orthorhombic barium zinc silicide (Ba2ZnSi3) (space group Fmmm), substitutional aluminum on the zinc site (Al_{Zn}), 1/4 substitution by r2SCAN meta-GGA → substitutional energy 0.29 eV
ScNi2Au (space group P4/mmm), neutral Au-on-Sc antisite, 32-atom cell by HISS → N(E) within ~0.4 eV of E_F 0.108 states/eV per atom
monoclinic calcium copper nickel silicide (Ca4Cu3NiSi8) (space group C2/m) by HSE06 hybrid DFT → ΔE_f -0.30 eV/atom
rhombohedral Al4PAs3 (space group R3m), neutral missing aluminum atom (v_{Al}) (site 1 of 4), 32-atom simulation cell by rSCAN (remark: doubtful) → total spin moment m_s of the cell 1.089 μ_B